Computed values

| Formula | Space group | System | Functional | Remark | Result |
|---|---|---|---|---|---|
| wurtzite AlN | P63mc | Y on Al's site, in its lowest form at each charge | hybrid DFT (HSE06) | a charge isn't stable at this strain; not checked against measurements | transition level above the valence band top at +2% biaxial strain in the (001) plane (+1/0) -0.087 eV |
| α-cristobalite SiO2(101) with a single-silanol density of 4.9 nm⁻² | - | band of the O-H stretch of weakly hydrogen-bonded OH bonded to Si (the higher in wavenumber of 2 such; one mode per cell) at the reacting site after the step Hf-O-H* + ZrCl4 → Hf-O-ZrCl3* + HCl (earlier: HfCl4 binds at O-H and loses Cl as HCl, then H2O replaces the grafted group's Cl with OH, releasing HCl (three times)), 1.6 nm² cell | DFT-PBEsol | such values missed their lab check in r2SCAN+rVV10; the product may have lower forms | harmonic wavenumber 3538 cm-1 |